Computed values

When the reaction HI* + O* → OH* + I* on Ru(0001) is calculated with harmonic transition-state theory on rev-vdW-DF2 (remark: this method missed its lab check on barriers), the log10 of the forward rate coefficient in s⁻¹ per surface site at 200 °C, for unit coverages of the reactants is 12.2, the log10 of the forward rate coefficient in s⁻¹ per surface site at 300 °C, for unit coverages of the reactants is 12.2, the log10 of the forward rate coefficient in s⁻¹ per surface site at 400 °C, for unit coverages of the reactants is 12.2 and the log10 of the backward rate constant in site⁻¹ s⁻¹ at 300 °C and unit coverages is -1.1.